Computed values

crystal  space group  case  functional  remark  minimum eigenvalue of ΔP$_{ij}$ = P$_{ij}$(saddle) − ⟨P$_{ij}$(ground state)⟩, averaged over orientations, P being the elastic dipole tensor (positive for expansion) [eV]  intermediate principal component of the activation elastic dipole, saddle point minus orientation-averaged ground state (positive if it expands the crystal) [eV]  ΔP$_{max}$, largest principal elastic dipole of the transition state after subtracting the orientation-averaged ground-state dipole (positive for dilatation of the crystal) [eV]
cubic diamond (C)  -  diffusion of C-site B via C vacancies, path: the lowest for long-range travel, charge -2  DFT-PBEsol  the pair may not be bound; the same calculation in r2SCAN missed its lab check  -26.6  7.3  14.6
alpha-Al2O3  R-3c  Cl migration by the vacancy mechanism, path: the lowest for long-range travel within one plane, on O's site, paired with a vacancy of O, charge +1  DD-r2SCAN  a rival form or path lies close; not checked against measurements  -1.0  11.2  14.7
Rh  -  diffusion of Rh-site Cu via Rh vacancies, path: the lowest for long-range travel  DFT-r2SCAN  a rival form or path lies close; the same calculation in PBEsol missed its lab check  -0.6  0.8  10.7
cubic Sc2O3  Ia-3  Na migration by the interstitial mechanism, path: the lowest for long-range travel, charge +1  DFT-r2SCAN  not checked against measurements  -2.0  7.4  12.4
Si  -  Ag$_\text{i}$ diffusion, path: the lowest for long-range travel, charge +1  DFT-HSE06  the same calculation in r2SCAN missed its lab check  -1.5  3.9  3.9
bixbyite In2O3  Ia-3  Au migration by the interstitial mechanism, path: the lowest for long-range travel, charge +3  DFT-PBEsol  not checked against measurements  -5.9  2.1  4.4
B1 TaC  -  diffusion of C-site O via C vacancies, path: the lowest for long-range travel  DFT-PBEsol  not checked against measurements  2.5  11.7  21.5
beta-Si3N4  P63/m  Pt migration by the interstitial mechanism, path: the lowest for long-range travel along one line, charge 0  DFT-PBEsol  not checked against measurements  -8.9  -0.9  7.6